First-principles data

r²SCAN gives Sn₂Pt₅Y (#71) a per-atom electron population of the occupied Y(4d) states of 2.0, an yttrium 4d band centre (filled states only, Fermi level at zero) of -3.52 eV, a per-atom electron population of the occupied Pt(5d) states of 9.1, a platinum 5d band centre (filled states only, Fermi level at zero) of -3.43 eV, a per-atom electron population of the occupied Sn(5s) states of 1.4 and a tin 5s band centre (filled states only, Fermi level at zero) of -8.07 eV.
r²SCAN gives Lu₂BaF₈ (#12) a per-atom electron population of the occupied F(2p) states of 5.6 and an occupied F 2p band center relative to the valence band maximum of -2.10 eV.
r²SCAN predicts that Ga₂Zn₂Pt₂Mg (#166) has a per-atom electron population of the occupied Pt(5d) states of 9.2, a platinum 5d band centre (filled states only, Fermi level at zero) of -3.97 eV, a per-atom electron population of the occupied Zn(3d) states of 10, a zinc 3d band centre (filled states only, Fermi level at zero) of -7.59 eV, a per-atom electron population of the occupied Ga(4s) states of 1.4 and a gallium 4s band centre (filled states only, Fermi level at zero) of -7.13 eV.
r²SCAN predicts that GaAuCu (#107) has a per-atom electron population of the occupied Ga(4p) states of 2.5 and a gallium 4p band centre (filled states only, Fermi level at zero) of -4.27 eV.
r²SCAN gives Rb₄B₉Se₉ (#2) a per-atom electron population of the occupied Rb(4p) states of 6.0, an occupied Rb 4p band center relative to the valence band maximum of -10.79 eV, a per-atom electron population of the occupied B(2p) states of 2.4, a per-atom electron population of the occupied Se(4p) states of 4.5 and an occupied Se 4p band center relative to the valence band maximum of -2.21 eV.
r2SCAN+U gives AcV₃B₄O₁₂ (#146) a per-atom electron population of the occupied B(2p) states of 1.0, an occupied B 2p band center relative to the valence band maximum of -6.15 eV, a per-atom electron population of the occupied O(2p) states of 4.9 and an occupied O 2p band center relative to the valence band maximum of -4.51 eV.
r2SCAN+rVV10 gives TiCe₂K₃S₆ (#12) a per-atom electron population of the occupied K(3p) states of 6.0, an occupied K 3p band center relative to the valence band maximum of -14.70 eV, a per-atom electron population of the occupied Ce(5d) states of 1.8, a per-atom electron population of the occupied Ce(4f) states of 1.2, an occupied Ce 4f band center relative to the valence band maximum of -0.33 eV and a per-atom electron population of the occupied Ti(3d) states of 2.5.
r²SCAN gives YScAgGa (F-43m) a per-atom electron population of the occupied Ga(4s) states of 1.3, a gallium 4s band centre (filled states only, Fermi level at zero) of -6.41 eV, a per-atom electron population of the occupied Ga(4p) states of 2.8 and a gallium 4p band centre (filled states only, Fermi level at zero) of -1.96 eV.